Computed values

* ThRuAsN (P4/nmm): r2SCAN meta-GGA volume 18.0 Å³ per atom